trigonal Co4 Cu3 [P3m1], +4.5% [1-100]/[11-20] shear strain; PBEsol; density of states within about 0.4 eV of the Fermi level 0.805 states/eV per atom; spin polarisation near the Fermi level -49.62 %; largest spin moment on one atom 1.634 μB; energy relative to the unstrained cell 5.248 meV/atom; shear stress 3.648 GPa
Zr4N4SO [Cm]; SevenNet-0+D3(BJ) (machine-learned potential) (remark: without LO-TO splitting); highest zone-center phonon frequency 694 cm⁻¹
K6TaNbSe16 [C2], +1% biaxial strain in the (001) plane; PBE; volume 32.0 Å³ per atom
Si2GeO6 [C222], -1% biaxial strain in the (001) plane; PBE; theoretical smallest direct gap 4.524 eV
cubic N1 Ni4 [Pm-3m]; PBEsol; density of states within about 0.2 eV of the Fermi level 1.531 states/eV per atom; spin polarisation near the Fermi level -46.92 %; largest spin moment on one atom 0.660 μB
cubic K1 Nb1 O3 [Pm-3m], +2.25% equibiaxial strain in (001); GW (G0W0 from PBEsol); theoretical smallest direct gap 3.129 eV
CuPt-ordered InGaSb2, +1% equibiaxial strain in (0001); PET-OMat-S (machine-learned potential); lowest optical phonon at the zone centre (negative if imaginary) 30.39 cm⁻¹
ZrSnO4 [C2], +1% biaxial strain in the (001) plane; LDA; mean electron effective mass 0.74 electron masses
rhombohedral F4 Mg1 Sr1 [R-3m]; PET-MAD-S 1.6 (machine-learned potential) (remark: without LO-TO splitting); highest zone-center phonon frequency 423 cm⁻¹
cubic O4 Zn3 [Fd-3m], +1.2% equibiaxial strain in (111); PBEsol; lattice constant a 8.443 Å; density 5.744 g/cm³; mean distance to the nearest neighbour 1.976 Å; shortest distance from Zn to its first shell of neighbours 1.944 Å; longest distance from Zn to its first shell of neighbours 2.043 Å; strain normal to the (111) plane -1.125 %
InS, sheet, on the lattice of InSe; HSE06; ionization potential 6.64 eV
hexagonal Nb1 Se1 Te1 [P63mc]; PBE+D3(BJ); volume 23.5 Å³ per atom